## single Cu adatom on Cu(111) with 25% of the surface-layer atoms replaced by Al
r2SCAN+rVV10 results
remark: not checked against measurements; the added element's arrangement is assumed
hopping diffusion barrier in the easiest direction: 0.192 eV